Calculated properties

When a Zn substitutional on Si in α-quartz silicon(IV) oxide in #154 (energetically preferred configuration in each charge state) is calculated with DFT (r2SCAN) (remark: not checked against measurements), the relaxation volume of the defect with charge -2, electron chemical potential at the VBM is 11.5 Å³, the relaxation volume for q = -2, E_F at the CBM is -18.3 Å³, the biaxial strain coefficient of the formation energy ((001) plane, tensile strain positive) in charge state -2, Fermi energy at the valence-band maximum is -67 meV/%, the rate of change of the formation energy with uniaxial-stress tensile strain along [100], q = -2, Fermi energy at the valence band edge, lowest value over orientations is -40 meV/% and the upper limit over orientations of the formation energy vs. tensile strain slope, uniaxial stress along [100], charge -2, Fermi energy at the valence band edge is -3 meV/%. We ran ωB97M-V//ωB97X-D3(BJ) on the gas-phase dissociation BMe2(OMe)⁺ → BMe(OMe)⁺ + CH3 (remark: not checked against measurements) and found that its ΔE_diss(0 K) is 0.43 eV. We ran DD-PBE0 on HSE06 geometries on a complex of a Li substitutional on Zn and a Si substitutional on Ga in indium gallium zinc oxide in #10 (Ga and Zn ordered in rows, charge +1, spin 1/2, about C1 symmetry, nucleus: Ga with 4 O at 1.84 to 1.87 Å, 2.66 Å from the atom with the most spin) and found that its ⁶⁹Ga nuclear quadrupole coupling eQV_zz/h is 8.57 MHz and its net spin within the atom's Voronoi cell is -0.004 electrons. When *CoH(PF3)3 → *Co(PF3)3 + *H on CoSi2(111) (Si-terminated) is calculated with optB88-vdW//rev-vdW-DF2 (remark: this method puts whole depositions too far uphill), the Δ_rE for separately adsorbed species is -0.21 eV. We ran RPBE//r²SCAN+rVV10 on an inhibitor layer of methanethiol (bound by MeSH → CH3S* + ½ H2) on clean Mo(110) surface (1.54 nm² periodic slab model) (remark: r2SCAN+rVV10 missed its lab check on layers' densities and losses; its electronic state is in doubt) and found that its incremental reaction energy per molecule from 0 to 0.7 molecules per nm² is -1.87 eV, its incremental reaction energy per molecule from 0.7 to 1.3 molecules per nm² is -1.81 eV, its incremental reaction energy per molecule from 1.3 to 2.6 molecules per nm² is -1.79 eV, its incremental reaction energy per molecule from 2.6 to 3.3 molecules per nm² is -1.79 eV, its incremental reaction energy per molecule from 3.3 to 4.6 molecules per nm² is -1.47 eV and its incremental reaction energy per molecule from 4.6 to 5.2 molecules per nm² is -0.97 eV. When Ru(10-10) with one Ru atom 3.0 Å below the surface replaced by P is calculated with BEEF-vdW on rescaled rev-vdW-DF2 geometries (remark: the same calculation in rev-vdW-DF2 missed its lab check on pure metals), the ΔE_sub (P from PH3(g) − 3/2 H2(g), Ru to Ru(s)) is 0.57 eV and the energy change on moving the impurity to this site from an equivalent site 4.6 Å below the surface is 0.17 eV. When the gas-phase dipolar dissociation e⁻ + TaO → Ta⁺ + O⁻ + e⁻ is calculated with PBE0-D3(BJ)//ωB97X-D3(BJ) (remark: not checked against measurements; an atom's spin-orbit lowering may be too small), the thermochemical threshold at 0 K is 13.79 eV. We ran r²SCAN molecular dynamics on one impact of a neutral 35 eV Ar atom on clean (-111) surface of monoclinic HfO2 (incident along the normal, aimed at a point 0.1 Å from the highest Hf atom, on a line that passes 1.69 Å from O at the top and 0.10 Å from Hf 0.9 Å below the top, slab at 0 K, depths below the host's highest atom, negative above it) (remark: one trajectory, not a mean) and found that its projectile depth d(t = 32.7 fs) is -0.74 angstrom, its projectile depth d(t = 40.7 fs) is -1.40 angstrom, its projectile depth d(t = 48.3 fs) is -2.04 angstrom and its projectile depth d(t = 55.8 fs) is -2.68 angstrom. We ran PBE0-D3(BJ)//ωB97X-D3(BJ) on the product complex of the gas-phase ligand exchange SnCl4 + Al(C2H5)3 → Sn(C2H5)Cl3 + Al(C2H5)2Cl (singlet) (remark: not checked against measurements) and found that its relative enthalpy ΔH at 298 K (isolated reactants taken as zero) is -177.8 kJ mol⁻¹. When a Si substitutional on N in wurtzite gallium mononitride in #186 (charge 0, spin 1/2, about C1 symmetry, nucleus: Ga with 3 N at 1.93 to 1.96 Å and 1 Si at 2.23 Å, 2.23 Å from the atom with the most spin) is calculated with hybrid DFT (HSE06) (remark: the isotropic part lacks core polarization), the ⁶⁹Ga principal hyperfine coupling constant (smallest in magnitude) is 19.6 MHz, the intermediate-magnitude principal value of the ⁶⁹Ga hyperfine tensor is 20.2 MHz and the ⁶⁹Ga principal hyperfine coupling constant (largest in magnitude) is 67.7 MHz. When monoclinic (P21/c) Hf0.5Zr0.5O2 (clamped to the polar phase's (111) plane at 0% biaxial strain, in its own lowest orientation, one quasi-random Hf16Zr16O64 cell) is calculated with r²SCAN+rVV10 (remark: not checked against measurements; the monoclinic phase is strongly distorted), the shortest lattice parameter of the pseudocubic cell is 5.072 angstrom, the intermediate axis length of the pseudocubic unit cell is 5.179 angstrom and the length of the longest pseudocubic cell edge is 5.398 angstrom. We ran harmonic transition-state theory on optB88-vdW//rev-vdW-DF2 on *SiI4 → *SiI3 + *I on NiSi2(111) (Si-terminated) (remark: the same calculation in rev-vdW-DF2 missed its lab check on barriers) and found that its log10 of the site-normalized backward rate constant in s⁻¹ at unit coverages, 300 °C is 2.4 and its log10 of the reactive uptake coefficient per gas-surface collision at T = 300 °C is 0.0. We ran rev-vdW-DF2 on Al_Si in TiSi2(111) (C54 phase, Si termination, depth 4.4 Å) (crystal axes a, b, c in order of increasing length) (remark: the clean surface is partly reconstructed) and found that its z(Al) − z(top atoms of clean surface) is -4.37 angstrom, its shift of Al from its lattice site is 0.02 angstrom, its shortest Al–Si distance is 2.48 angstrom, its shortest Al–Ti distance is 2.60 angstrom, its AIM atomic charge q_Al is 0.85 e and its maximum displacement of the host atoms is 0.08 angstrom. We ran RPBE on the Σ3 [1-10] (11-1)_1/(-1-15)_2 asymmetric tilt boundary in a bcc Nb bicrystal (remark: the same calculation in r2SCAN missed its lab check) and found that its grain boundary energy per unit area is 0.493 J m-2. When dissociative electron attachment to gas-phase PH2(NCO) yielding H⁻ and PH(NCO) is calculated with PBE0-D3(BJ)//ωB97X-D3(BJ) (remark: not checked against measurements), the thermochemical threshold at 0 K is 2.50 eV. When initially bare β-Si3N4(10-10), after adsorbing 4.5 HF per nm² (1.32 nm² cell) is calculated with r²SCAN+rVV10 (remark: a rebuilt layer, which a real surface needn't reach), the initial-state mean Bader charge of the surface silicon atoms that go on to bond 1 added F is 3.12 e, the ⟨q_Bader⟩ after modification, surface Si coordinated by 1 added F is 3.26 e, the mean d(Si–N) of intact back bonds, pre-modification, surface Si receiving 1 added F is 1.666 angstrom and the average length of the unbroken Si–N back bonds after surface modification, for surface Si atoms with 1 added F attached is 1.720 angstrom. When P at the Σ11 (113)[1-10] symmetric tilt grain boundary in fcc Rh (interstitial, 8.35 solute atoms per nm²) is calculated with PBEsol + Landauer transport (remark: the same calculation in r2SCAN missed its lab check on pure metals' clean boundaries; the solute changed the boundary's structure; may not be converged), the change in specific resistance relative to the clean grain boundary is 0.309 fΩ m², the Sharvin-corrected specific resistance is 0.511 fΩ m², the mean probability of electron backscattering at the interface is 54.4 % and the Landauer conductance per unit cross-sectional area is 1.066 ×10¹⁵ S/m². We ran ωB97M-V//ωB97X-D3(BJ) on the gas-phase dissociation C6H5Br → C6H4Br (SMILES Brc1[c]cccc1) + H (parent molecule: bromobenzene) (remark: not checked against measurements) and found that its bond dissociation energy D_0 is 4.89 eV. We ran r²SCAN on HSE06 geometries on a Si substitutional on Hf in hafnium zirconate in #7 (polar orthorhombic phase, Hf and Zr in alternate (001) planes, charge -1, spin 1/2, about C1 symmetry, nucleus: O with 1 Si at 1.70 Å, 1 Hf at 2.11 Å and 1 Zr at 2.26 Å, 1.7 Å from the atom with the most spin) (remark: in a test radical the isotropic part was over 25% off the all-electron value) and found that its ¹⁷O isotropic hyperfine coupling constant is -52.8 MHz and its electron–nuclear dipolar coupling constant T for ¹⁷O (A∥ = A_iso + 2T) is -7.48 MHz. We ran r²SCAN on r²SCAN+rVV10 geometries on Si_Al substitutional defect at the 180° DW on (10-10) in wz-AlN (zigzag polarity inversion boundary (IDB*), +4% biaxial strain normal to [0001], defect charge +1 e, one defect for every 94 Å² of boundary) (remark: not checked against measurements; uncorrected for its images' field, which can attract the wall) and found that its binding energy between defect and domain wall, E_b > 0 for attraction is 0.064 eV and its absolute difference in defect energy between the two domains is 0.000 eV. We ran r²SCAN+rVV10 on wz-AlN:Be,Si with 4.17% Be and 4.17% Si as percentages of all cation sites (fully relaxed Al44Be2Si2N48 supercell, one special quasi-random structure) and found that its c-axis longitudinal speed of sound under open-circuit conditions is 11.22 km/s. We ran DD-PBE0 on r²SCAN+rVV10 geometries on a rutile TiO2 supercell (8 formula units) with 1 Sc and 1 P substituting for Ti atoms (lowest-energy configuration found, relaxed to zero stress, space group Cm) (remark: not checked against measurements) and found that its calculated electronic band gap is 3.5 eV. When the gas-phase dissociation InMe(iPr) → In(iPr) + CH3 is calculated with ωB97M-V//ωB97X-D3(BJ) (remark: not checked against measurements), the bond dissociation energy D_0 is 1.18 eV. We ran DFT-LDA on polar orthorhombic ZrO2 (space group Pca2_1) with 12.5% of the cations replaced by La and 12.5% by Nb (zero external stress, single Zr24La4Nb4O64 SQS cell, concerted ferroelectric switching via tetragonal geometry) (remark: not checked against measurements; the polar phase is strongly distorted) and found that its polarisation switching barrier is 8.4 meV per formula unit, its energy of the polarization-reversed state with respect to the starting state, for a fixed dopant arrangement is -5.0 meV per formula unit and its P_s along c (ΔP/2) is 45.3 μC/cm². We ran ωB97M-V//ωB97X-D3(BJ) on gaseous InH3(NH3) (name: amminetrihydridoindium) and found that its H 1s character of the orbital vacated on vertical ionization is 67 %, its In 5p character of the orbital vacated on vertical ionization is 28 % and its √⟨r²⟩ of the orbital emptied upon vertical ionization is 1.8 angstrom. We ran LC-ωPBE-D3(BJ)/SMD//B3LYP-D4 on H3PO4-facilitated water attack on cluster-modeled SiO2 (Si(OH)3-OSi(OH)3) with Si-O bond rupture in an aqueous medium (plus 3 explicit H2O, etchant conc. 1 M, proceeding associatively) (remark: this method missed its lab check; a structure keeps a stray imaginary mode) and found that its G(INT2, adduct) − G(separated reactants) at 25 °C is 75.8 kJ mol⁻¹. When a complex of a C substitutional on N and a C substitutional on N in sinoite (disilicon dinitride oxide) (defect charge +2, C1 point symmetry) is calculated with HSE06 at r²SCAN's lattice (remark: the structure may be metastable in r2SCAN), the d(C–C) at the defect is 1.411 angstrom. When a parallel bilayer of MoSi2N4 midway between AbBcBbA BcCaCcB and AbBcBbA CaAbAaC stacking (sites lettered from the bottom, anions in capitals, in an applied vertical field D/ε0, positive upward, atoms held fixed) is calculated with r²SCAN+rVV10 (remark: not checked against measurements), the energy relative to AbBcBbA BcCaCcB stacking at -2 V/nm is 11.45 meV per unit cell, the energy relative to AbBcBbA BcCaCcB stacking at -1 V/nm is 11.98 meV per unit cell, the energy relative to AbBcBbA BcCaCcB stacking at -0.4 V/nm is 12.29 meV per unit cell, the energy relative to AbBcBbA BcCaCcB stacking at 0 V/nm is 12.50 meV per unit cell, the energy relative to AbBcBbA BcCaCcB stacking at 0.4 V/nm is 12.70 meV per unit cell and the energy relative to AbBcBbA BcCaCcB stacking at 1 V/nm is 13.01 meV per unit cell. We ran r²SCAN + spin-orbit coupling on Ca3Ga5 in #63 (r²SCAN geometry, a < b < c setting) and found that its Sharvin conductance per unit area through the (111) plane is 0.308 ×10¹⁵ S/m². When the reaction [C2HN3]H* + RuO4 → [C2HN3]ORuO2(OH)* at a full inhibitor layer of 1,2,4-triazole (bound by triazole → C2H2N3* + ½ H2; 5.6 per nm²) on bare TiN(100) (1.78 nm² cell) is calculated with optB88-vdW//r²SCAN+rVV10 (remark: not checked against measurements), the E_TS − E(separated reactants) is 1.01 eV, the E_TS − E_IS, with the adsorbed state as initial state (IS) is 1.55 eV and the reaction energy before product desorption, relative to the separated reactants is -1.62 eV. When an O atom (bonded to 2 Al at 1.79 to 1.86 Å and 1 Zr at 2.06 Å; 2.9 Å from the defect's centre; 1.0 Å into the amorphous Al2O3 from the interface) at interstitial H (charge +1; at the interface) in a stack of non-crystalline ZrO2 layer over a non-crystalline Al2O3 underlayer is calculated with PBEsol ΔSCF on HSE06 geometries (remark: atoms' shifts narrowly missed their lab check; one small model of the interface; includes this model's interface dipole), the O 1s core-level shift with respect to the mean binding energy in the interior of a-ZrO2 without the defect is 1.00 eV, the initial-state contribution to the O 1s core-level shift relative to the mean line position inside defect-free amorphous ZrO2 is 0.25 eV and the O 1s final-state shift, referenced to the mean peak position in the interior of the pristine amorphous ZrO2 is 0.75 eV. We ran optB88-vdW//rev-vdW-DF2 on NH adsorbed on Al-terminated RuAl(100) (remark: the same calculation in rev-vdW-DF2 missed its lab check) and found that its formation energy ΔE_f with respect to gaseous NH3 and H2 is -0.35 eV.